Task: estimate the r2SCAN meta-GGA result for a Si vacancy near the interface of nitrided SiO2 on the polar faces of 4H-SiC (6.4 Å into the 4H-SiC from interface 2, the C face, (000-1), of 4H-SiC against nitrided SiO2, at a site bonded to 4 C, Fermi level at the VBM of 4H-SiC, against Si) (remark: one site in one model; not checked against measurements).
Answer: formation energy, charge state -1 8.56 eV, formation energy, charge state -2 10.52 eV, formation energy, charge state -3 12.88 eV and formation energy, charge state -4 15.67 eV

Task: estimate the HISS result for Si on Hf's site near the interface of Hf0.5Zr0.5O2/SiO2 on Si(001) (0.9 Å into the amorphous Hf0.5Zr0.5O2 from interface 2, the first interface of SiO2 with Hf0.5Zr0.5O2, at a site bonded to 6 O, Fermi level at the VBM of Si, against Si and hcp Hf) (remark: one site in one model; not converged with the cell's size; a hybrid's energy for a metal is a doubtful reference; not checked against measurements).
Answer: formation energy, charge state 0 2.18 eV